Calculated properties

Task: estimate the DFT (r2SCAN) result for trigonal ordered Hf$_{0.25}$Ti$_{0.75}$P (space group P3m1).
Answer: real dielectric function ε$_{1}$(633 nm) -1.7 and imaginary permittivity ε″ at 633 nm 18

Q: What does r2SCAN+rVV10 give for orthorhombic CuInHfTe$_{3}$ (space group Cmcm)?
A: The nearest-neighbour bond length d(Cu–Te) is 2.58 Å, the nearest-neighbour bond length d(Hf–Te) is 2.89 Å and the nearest-neighbour bond length d(In–Te) is 3.35 Å.